Within HSE06 ΔSCF on r²SCAN+rVV10 geometries, an N atom (in C2H6N; bonded to 2 C, and to Ga and In of the surface) of the adsorbed product of the step Hf(NMe2)3* → Hf(NMe2)2* + NMe2* (earlier: Hf(NMe2)4 dissociates at its bond to NMe2) on bare a-InGaZnO4 surface (at a coverage of 0.86/nm²) (remark: not checked against measurements; one small patch, and a learned potential made the glass; the product may have lower forms) is found to have a core-level N 1s binding-energy shift (relative to N bonded to 2 C and Hf in gaseous Hf(NMe2)4) of 2.09 eV.

Within PBEsol ΔSCF on HSE06 geometries, an N atom (bonded to 4 Ga at 1.90 to 2.01 Å; 2.3 Å from the defect's centre; 6.0 Å into the GaN from the interface at the N face (000-1) of GaN) at interstitial H (charge -1; 4.6 Å into the GaN from the interface at the N face (000-1) of GaN) in a stack of Si3N4 on polar GaN surfaces (remark: atoms' shifts narrowly missed their lab check; one small model of the interface) is found to have a core-level N 1s binding-energy shift (relative to the same atom without the defect) of -0.65 eV, an initial-state part of the N 1s shift (relative to the same atom without the defect) of -0.61 eV and a final-state (screening) part of the N 1s shift (relative to the same atom without the defect) of -0.04 eV.

Within HSE06 ΔSCF, an N atom (bonded to 3 Ga at 1.87 to 2.00 Å and 1 Al at 1.94 Å; 3.2 Å from the defect's centre; 1.0 Å into the Al0.25Ga0.75N from the interface at the Ga face (0001) of GaN) at an N vacancy (charge +3; 1.6 Å into the GaN from the interface at the Ga face (0001) of GaN) in a stack of pseudomorphic Al0.25Ga0.75N layer on a GaN(0001) substrate (remark: atoms' shifts narrowly missed their lab check; one small model of the interface; the alloy is an ordered stand-in; includes this model's interface dipole) is found to have a core-level N 1s binding-energy shift (relative to the mean line inside the GaN without the defect) of 1.41 eV.

A pair made of a Ge-on-Y substitution and a N-on-O substitution (Ge_Y–N_O) in bixbyite yttrium oxide (charge 0, on the Y site with 6 O at 2.25 to 2.33 Å, atom: N with 1 Ge at 1.83 Å and 3 Y at 2.39 to 2.45 Å, part of the defect) was studied in HSE06 ΔSCF on r²SCAN geometries (remark: such values missed their lab check), where its core-level N 1s binding-energy shift (relative to N on O's site at charge -1) equals 1.59 eV.

Within PBEsol ΔSCF on r²SCAN+rVV10 geometries, an N atom (in C11H24HfN3; bonded to 2 C and Hf; N-C 1.45 Å, N-Hf 2.03 Å) of reacted HfCp(NMe2)3 (turned into C11H24HfN3 (with H from the slab, on O)) on β-Si3N4(0001) with 6.0 OH and 6.0 NH per nm² (coverage 0.67 per nm²) (remark: not checked against measurements; the surface is metastable, as it has a lower form; other products may be lower) is found to have a core-level N 1s binding-energy shift (relative to N bonded to 2 C and Hf in gaseous HfCp(NMe2)3, a mean over 3 such atoms) of 0.01 eV.

An N atom (bonded to 2 C and Ta; one of 3 alike) of intact adsorbed Ta(NMe2)5 on clean α-Al2O3(0001) (at a coverage of 0.73/nm²) was studied in PBEsol ΔSCF on r²SCAN+rVV10 geometries (remark: not checked against measurements; partly dissociated, with a bond stretched by over 18%; at best metastable, as a reacted form is lower), where its core-level N 1s binding-energy shift (relative to N bonded to 2 C and Ta in gaseous Ta(NMe2)5, a mean over 5 such atoms) equals 0.82 eV.

An N atom (bonded to 3 Si at 1.69 to 1.94 Å; 4.3 Å from the defect's centre; 1.8 Å into the amorphous Si4O5N2 from the interface) at a Si dangling bond (backed by three Si, a model of the Pb1 centre) with added O (charge -1; 0.2 Å into the Si from the interface) in a stack of Si4O5N2/Si(001) was studied in r²SCAN ΔSCF on HSE06 geometries (remark: atoms' shifts narrowly missed their lab check; one small model of the interface), where its core-level N 1s binding-energy shift (relative to the same atom without the defect) equals -1.31 eV.

An N atom (bonded to 3 Si at 1.76 to 1.86 Å; 5.2 Å from the defect's centre; 0.1 Å into the amorphous Si3N4 from the interface) at interstitial H (charge +1; 0.4 Å into the Si from the interface) in a stack of Si3N4/Si(001) was studied in r²SCAN ΔSCF on HSE06 geometries (remark: atoms' shifts narrowly missed their lab check; one small model of the interface), where its core-level N 1s binding-energy shift (relative to the mean line inside the amorphous Si3N4 without the defect) equals -0.07 eV.

An N atom (in C2H6N; bonded to 2 C, and to 2 Co of the surface) of the adsorbed product of the step Ti(NMe2)4 → Ti(NMe2)3* + NMe2* on clean (0001) surface of cobalt (at a coverage of 1.19/nm²) was studied in PBEsol ΔSCF on r²SCAN+rVV10 geometries (remark: not checked against measurements; the product may have lower forms), where its core-level N 1s binding-energy shift (relative to N bonded to 2 C and Ti in gaseous Ti(NMe2)4, after adding the adsorbate-free surface's work function) equals 0.35 eV.

An N atom (in C4H12N2Ti; bonded to 2 C and Ti) of the adsorbed product of the step Ti(NMe2)3* → Ti(NMe2)2* + NMe2* (earlier: Ti(NMe2)4 dissociates at its bond to NMe2) on bare Ir(111) (coverage 0.98 per nm²) was studied in PBEsol ΔSCF on r²SCAN+rVV10 geometries (remark: not checked against measurements; the product may have lower forms), where its core-level N 1s binding-energy shift (relative to N bonded to 2 C and Ti in gaseous Ti(NMe2)4, after adding the adsorbate-free surface's work function) equals 0.44 eV.

An N atom (in F4H3N2W; bonded to 2 H, N and W) of the adsorbed product of the step O-WF5* + N2H4 → O-WF4(NHNH2)* + HF (earlier: WF6 binds at O-H and loses F as HF) on silanol-terminated SiO2 (α-cristobalite, (101) face) with 4.9 single ≡Si–OH sites per nm² (at a coverage of 0.61/nm²) was studied in PBEsol ΔSCF on r²SCAN+rVV10 geometries (remark: not checked against measurements; the product may have lower forms), where its core-level N 1s binding-energy shift (relative to N bonded to 2 H and N in gaseous N2H4) equals 1.61 eV.

Within PBEsol ΔSCF on r²SCAN+rVV10 geometries, an N atom (in C2H6N; bonded to 2 C, and to 2 Rh of the surface) of the adsorbed product of the step SiMe3* → SiMe2* + Me* (earlier: SiMe3(NMe2) dissociates at its bond to NMe2) on clean (111) surface of rhodium (at a coverage of 1.01/nm²) (remark: not checked against measurements; the product may have lower forms) is found to have a core-level N 1s binding-energy shift (relative to N bonded to 2 C and Si in gaseous SiMe3(NMe2), after adding the adsorbate-free surface's work function) of 0.04 eV.

Within r²SCAN ΔSCF on r²SCAN+rVV10 geometries, an N atom (bonded to 2 H and C, and to Hf of the surface) of intact adsorbed tBuNH2 on amorphous HfO2 with 6.7 OH groups/nm² (at a coverage of 0.84/nm²) (remark: not checked against measurements; one small patch, and a learned potential made the glass) is found to have a core-level N 1s binding-energy shift (relative to N bonded to 2 H and C in gaseous tBuNH2) of -0.33 eV, an initial-state part of the N 1s shift (relative to N bonded to 2 H and C in gaseous tBuNH2) of 1.27 eV and a final-state (screening) part of the N 1s shift (relative to N bonded to 2 H and C in gaseous tBuNH2) of -1.60 eV.

An N atom (bonded to 2 C and Hf, and to In of the surface; one of 2 alike) of intact adsorbed Hf(NEtMe)4 on bare (111) slab of bixbyite-phase In2O3 (at a coverage of 0.56/nm²) was studied in HSE06 ΔSCF on r²SCAN+rVV10 geometries (remark: not checked against measurements), where its core-level N 1s binding-energy shift (relative to N bonded to 2 C and Hf in gaseous Hf(NEtMe)4) equals 0.72 eV.

Within PBEsol ΔSCF on HSE06 geometries, an N atom (bonded to 3 Si at 1.73 to 1.79 Å; 2.5 Å from the defect's centre; 3.2 Å into the amorphous Si3N4 from the interface) at interstitial O (charge -2; 2.6 Å into the amorphous Si3N4 from the interface) in a stack of SiO2 on the Si3N4 substrate (remark: atoms' shifts narrowly missed their lab check; one small model of the interface) is found to have a core-level N 1s binding-energy shift (relative to the same atom without the defect) of -1.94 eV, an initial-state part of the N 1s shift (relative to the same atom without the defect) of -2.21 eV and a final-state (screening) part of the N 1s shift (relative to the same atom without the defect) of 0.27 eV.

Within r²SCAN ΔSCF on r²SCAN+rVV10 geometries, an N atom (in C4H13N2Si; bonded to 2 C and Si; accepting an H bond from N; one of 2 alike) of the adsorbed product of the step N-H* + SiH(NMe2)3 → N-SiH(NMe2)2* + HNMe2 on AlN(10-10) with coadsorbed NH2 and H, one on each first-layer Al and N atom, respectively (at a coverage of 1.08/nm²) (remark: not checked against measurements; the product may have lower forms) is found to have a core-level N 1s binding-energy shift (relative to N bonded to 2 C and Si in gaseous SiH(NMe2)3) of -1.10 eV, an initial-state part of the N 1s shift (relative to N bonded to 2 C and Si in gaseous SiH(NMe2)3) of -0.17 eV and a final-state (screening) part of the N 1s shift (relative to N bonded to 2 C and Si in gaseous SiH(NMe2)3) of -0.93 eV.

Within r²SCAN ΔSCF on r²SCAN+rVV10 geometries, an N atom (bonded to 2 C and Hf, and to Si of the surface; one of 2 alike) of intact adsorbed Hf(NMe2)4 on clean NiSi(010) slab (Miller indices referred to the Pnma cell with b shortest) (at a coverage of 0.44/nm²) (remark: not checked against measurements; the thin slab distorts; the surface is metastable, as it has a lower form; partly dissociated, with a bond stretched by over 18%) is found to have a core-level N 1s binding-energy shift (relative to N bonded to 2 C and Hf in gaseous Hf(NMe2)4, after adding the adsorbate-free surface's work function) of 0.81 eV, an initial-state part of the N 1s shift (relative to N bonded to 2 C and Hf in gaseous Hf(NMe2)4, after adding the adsorbate-free surface's work function) of 2.86 eV and a final-state (screening) part of the N 1s shift (relative to N bonded to 2 C and Hf in gaseous Hf(NMe2)4, after adding the adsorbate-free surface's work function) of -2.05 eV.

Within r²SCAN ΔSCF on HSE06 geometries, an N atom (bonded to 3 Ga at 1.85 to 1.86 Å; 0.0 Å from the defect's centre; 1.1 Å into the GaN from the interface at the N face (000-1) of GaN) at an N dangling bond (backed by three Ga) (charge -1; 1.1 Å into the GaN from the interface at the N face (000-1) of GaN) in a stack of Al2SiO5 on GaN(0001) (remark: atoms' shifts narrowly missed their lab check; one small model of the interface) is found to have a core-level N 1s binding-energy shift (relative to the mean line inside the GaN without the defect) of -1.65 eV.

Within PBEsol ΔSCF on r²SCAN+rVV10 geometries, an N atom (in C6H16NSi; bonded to 2 C and Si, and to Ga of the surface) of reacted SiH3(NiPr2) (split into C6H16NSi (on Ga and O) and H (on Ga)) on adsorbate-free β-Ga2O3(010) (at a coverage of 0.73/nm²) (remark: not checked against measurements; the surface is metastable, as it has a lower form; other products may be lower) is found to have a core-level N 1s binding-energy shift (relative to N bonded to 2 C and Si in gaseous SiH3(NiPr2)) of 0.83 eV.

Within RPBE ΔSCF on r²SCAN+rVV10 geometries, an N atom (bonded to 2 C and Sb) of intact adsorbed Sb(NMe2)3 on clean (111) surface of copper (at a coverage of 1.14/nm²) (remark: not checked against measurements) is found to have a core-level N 1s binding-energy shift (relative to N bonded to 2 C and Sb in gaseous Sb(NMe2)3, after adding the adsorbate-free surface's work function) of -1.09 eV.

Within RPBE ΔSCF on r²SCAN+rVV10 geometries, an N atom (bonded to H and 2 C, and to W of the surface) of intact adsorbed HNMe2 on clean (110) surface of tungsten (at a coverage of 0.88/nm²) (remark: not checked against measurements) is found to have a core-level N 1s binding-energy shift (relative to N bonded to H and 2 C in gaseous HNMe2, after adding the adsorbate-free surface's work function) of -0.03 eV.

Within PBEsol ΔSCF on r²SCAN+rVV10 geometries, an N atom (in C12H29N3Ta; bonded to 2 C and Ta, and to Zr of the surface) of the adsorbed product of the step O-H* + Ta(NtBu)(NEt2)3 → O-Ta(NtBu)(NEt2)2* + HNEt2 on hydroxylated monoclinic ZrO2(001) surface (7.5 bridging OH/nm²) (at a coverage of 0.93/nm²) (remark: not checked against measurements; the product may have lower forms) is found to have a core-level N 1s binding-energy shift (relative to N bonded to 2 C and Ta in gaseous Ta(NtBu)(NEt2)3) of -0.31 eV.

A pair made of a Be-on-B substitution and an interstitial H atom (Be_B–H_i) in cubic boron nitride (charge 0, atom: N with 3 B at 1.53 to 1.54 Å and 1 Be at 1.56 Å, 1.6 Å from the defect) was studied in HSE06 ΔSCF on r²SCAN geometries (remark: such values missed their lab check), where its core-level N 1s binding-energy shift (relative to the perfect crystal) equals -0.72 eV.

An N atom (in H7NSi3; bonded to 3 Si) of reacted trisilylamine (split into H7NSi3 (on N) and 2 × H (on Ga)) on bare GaN(10-10) (coverage 1.01 per nm²) was studied in PBEsol ΔSCF on r²SCAN+rVV10 geometries (remark: not checked against measurements; other products may be lower), where its core-level N 1s binding-energy shift (relative to N bonded to 3 Si in gaseous SiH3(NSi2H6)) equals -0.70 eV.